{"compound": "alpha-mercury sulfide", "system": "+0.75% (11-20) biaxial strain", "method": "r²SCAN+rVV10", "calculated min. direct gap [eV]": 1.982, "experiment": "unstrained HgS (cinnabar (alpha), P3121): band gap 2.1 eV (direct)"}